Calculated properties

Crystal & Case & Functional & d(Cl_ads–Zr_surf), shortest [angstrom] & d(Mo_ads–O_surf), shortest [angstrom] & h(Mo) of the precursor above the uppermost heavy atom of the unperturbed layer [angstrom] & net QTAIM (Bader) charge of the adsorbed species [e] \\
\hline
hydroxylated monoclinic ZrO$_2$($\bar{1}$11) facet bearing 4.5 bridging OH groups per square nanometer & MoCl5 adsorbed on a full inhibitor layer of aniline (bound by aniline + OH* → C6H6N* + H2O; 2.3 per nm²), less one molecule per cell,, 1.33 nm² cell & r2SCAN+rVV10 & 2.69 & 2.09 & -0.6 & -0.92 \\